Computed values

| compound | symmetry | case | theory | result |
|---|---|---|---|---|
| hexagonal Sc₆OsTe₂ | P6̄2m | - | DFT (r2SCAN) | net magnetic moment μ 0.00 Bohr magnetons per atom |
| Zr3Si2 | P4/mbm | wavelength: 633, thickness: 10 | DFT-PBEsol | CIELAB chroma C*ab 4; solar absorptance of a flat surface 46 %; light transmittance τv for a 10-nm-thick layer 26 %; bandwidth of hyperbolic dispersion 0.00 eV |